## IrLiRb2Br6 (P-3m1, #164), (11-20)-plane biaxial strain: +2.4%, cell clamped out of plane
PBEsol results
calculated electronic band gap: 1.64 eV

## ordered Ga0.4Al0.6Bi (I-4m2, #119), in the unit cell of Ga2Al3Sb5
PBEsol results
lowest q = 0 optical phonon frequency ν_opt (minus sign if imaginary): 12.40 cm-1

## ZnPb2SSe2 (Imm2, #44)
PBEsol results
lowest q = 0 optical phonon frequency ν_opt (minus sign if imaginary): -95.82 cm-1

## Sr5CaGeO8 (Immm)
PBEsol results
static dielectric constant: 16.4

## CuCd (P-6m2, #187), in the unit cell of AuCu
mBEEF results
DOS near EF (about ±0.2 eV): 0.283 states/eV per atom
average vF: 12.14 10⁵ m/s

## CdZnPt2Sr (I-4m2, #119), in the unit cell of SrPt2ZnIn
LDA results
DOS near EF (about ±0.2 eV): 0.379 states/eV per atom

## zirconium(IV) nitride (R-3m, #166), (0001)-plane biaxial strain: +0.8%
evGW0@r2SCAN results
calculated electronic band gap: 1.61 eV
experiment: unstrained Zr3N4 (phase not stated): band gap = 2.2 eV (approximate value)

## zinc oxide (P6_3mc, #186), (11-20)-plane biaxial strain: -1%
PBEsol results
lowest q = 0 optical phonon frequency ν_opt (minus sign if imaginary): 28.99 cm-1